Computed values

Within r2SCAN shifted to the HSE06 gap, Na2Ba2SrAl4F20 (P2_1/c, #14) is found to have a direct absorption onset at α = 1 μm⁻¹ of 9.84 eV, a calculated onset energy in excess of the band gap Eg of 0.19 eV, a direct absorption onset at α = 10 μm⁻¹ of 10.69 eV, an α_direct at λ = 589 nm of 0.00 per μm and a maximum theoretical PV efficiency for a 0.5-micrometer-thick absorber (direct absorption only) of 0.0 %. MgInCrO4 (P4_122, #91) was studied in r2SCAN+U shifted to the HSE06 gap, where its direct absorption onset at α = 1 μm⁻¹ equals 4.02 eV, its calculated onset energy in excess of the band gap Eg equals 0.61 eV, its direct absorption onset at α = 10 μm⁻¹ equals 4.70 eV, its α_direct at λ = 589 nm equals 0.00 per μm and its maximum theoretical PV efficiency for a 0.5-micrometer-thick absorber (direct absorption only) equals 0.2 %. MgAl2O4 (Pnma, #62) was studied in r2SCAN shifted to the HSE06 gap, where its direct absorption onset at α = 1 μm⁻¹ equals 6.01 eV, its calculated onset energy in excess of the band gap Eg equals 0.13 eV, its direct absorption onset at α = 10 μm⁻¹ equals 6.99 eV, its α_direct at λ = 589 nm equals 0.00 per μm and its maximum theoretical PV efficiency for a 0.5-micrometer-thick absorber (direct absorption only) equals 0.0 %. Within r2SCAN shifted to the HSE06 gap, GeTa(PO4)3 (R3c, #161) is found to have a direct absorption onset at α = 1 μm⁻¹ of 5.74 eV, a calculated onset energy in excess of the band gap Eg of 0.14 eV, a direct absorption onset at α = 10 μm⁻¹ of 6.02 eV, an α_direct at λ = 589 nm of 0.00 per μm and a maximum theoretical PV efficiency for a 0.5-micrometer-thick absorber (direct absorption only) of 0.0 %. Within r2SCAN+rVV10 shifted to the HSE06 gap, Rb3LiS2 (Ibam, #72) is found to have a direct absorption onset at α = 1 μm⁻¹ of 3.15 eV, a calculated onset energy in excess of the band gap Eg of 0.15 eV, a direct absorption onset at α = 10 μm⁻¹ of 3.94 eV, an α_direct at λ = 589 nm of 0.00 per μm and a maximum theoretical PV efficiency for a 0.5-micrometer-thick absorber (direct absorption only) of 3.0 %. Within r2SCAN+U shifted to the HSE06 gap, LaMnO4 (P2_1/c, #14) is found to have a direct absorption onset at α = 1 μm⁻¹ of 2.98 eV, a calculated onset energy in excess of the band gap Eg of 0.03 eV, a direct absorption onset at α = 10 μm⁻¹ of 3.31 eV, an α_direct at λ = 589 nm of 0.00 per μm and a maximum theoretical PV efficiency for a 0.5-micrometer-thick absorber (direct absorption only) of 4.7 %. In(SeO3)F (P-1, #2) was studied in r2SCAN shifted to the HSE06 gap, where its direct absorption onset at α = 1 μm⁻¹ equals 4.89 eV, its calculated onset energy in excess of the band gap Eg equals 0.32 eV, its direct absorption onset at α = 10 μm⁻¹ equals 5.84 eV, its α_direct at λ = 589 nm equals 0.00 per μm and its maximum theoretical PV efficiency for a 0.5-micrometer-thick absorber (direct absorption only) equals 0.0 %. Within r2SCAN+U shifted to the HSE06 gap, Li2CeNiO4 (I-4m2) is found to have a direct absorption onset at α = 1 μm⁻¹ of 4.14 eV, a calculated onset energy in excess of the band gap Eg of 0.29 eV, a direct absorption onset at α = 10 μm⁻¹ of 4.50 eV, an α_direct at λ = 589 nm of 0.00 per μm and a maximum theoretical PV efficiency for a 0.5-micrometer-thick absorber (direct absorption only) of 0.0 %.